According to HSE06 on r2SCAN geometries, an In atom (neighbours O at 2.10, 2.13, 2.13, 2.14 and 2.18 Å; nearest metal Zn at 2.96 Å; 5.89 Å from the defect) at an O vacancy holding one H (charge 0; as H on metal; the missing O was bonded to 2 In and 1 Ga; nearest metals Ga at 1.7 Å, In at 2.6 Å, Ga at 2.9 Å, Zn at 3.2 Å and Ga at 3.5 Å) in amorphous InGaZnO4 of low density (5.53 g/cm³) (remark: a learned potential made the glass; it may ionize in a larger cell; this form is never the stable one in HSE06) has an atomic s spin population ρ_s in the PAW sphere of 0.008 electrons, a p-orbital spin population in the atom's PAW sphere of 0.001 electrons and a local d spin magnetization in the PAW sphere of 0.000 electrons.